Calculated properties

Zr3Pd12Al (P4/mmm, no. 123) | DFT-r2SCAN | CIELAB lightness: 84 | colour parameter a*: -1 | yellowness (b*): -1 | CIELAB chroma C*: 1
Sr2Pd4Sn3Bi (P-4m2, no. 115) | DFT-r2SCAN | CIELAB lightness: 81 | colour parameter a*: 1 | yellowness (b*): 23 | CIELAB chroma C*: 23
Y3Ga2 (P4/mbm, no. 127) | DFT-r2SCAN | CIELAB lightness: 76 | colour parameter a*: 5 | yellowness (b*): 17 | CIELAB chroma C*: 18
LaNi4As3 (P4/mmm) | DFT-r2SCAN | CIELAB lightness: 76 | colour parameter a*: -3 | yellowness (b*): 10 | CIELAB chroma C*: 11